{"compound": "Pd5AgSe", "space_group": "P4/mmm", "method": "HISS", "D(E) averaged from about 0.2 eV below to about 0.2 eV above EF [states/eV per atom]": 0.332}